Simulation summary

Calculations on Rh2O3(II)-type aluminum oxide with DFT-r2SCAN yield a share of the lattice thermal conductivity that is tunnelling between modes at 300 K by the Boltzmann equation in r2SCAN of 4 %, a ratio of the best direction's lattice thermal conductivity to the worst's at 300 K by the Boltzmann equation in r2SCAN of 1.20 and a share of the heat-carrying phonons' scattering that is by four-phonon collisions at 300 K by the Boltzmann equation in r2SCAN of 3 %.